Within HSE06-D3(BJ)//r2SCAN+rVV10, the reaction O-H* + Ti(OMe)4 → O-Ti(OMe)3* + MeOH (first ligand exchange) on α-cristobalite SiO2(101) at a hydroxyl coverage of 4.9 nm⁻² (one OH per silanol Si) (periodic cell with a 1.63 nm² cross section) is found to have an energy of the slab's lowest unoccupied state relative to the vacuum level after reaction and removal of any gas-phase product of -1.85 eV.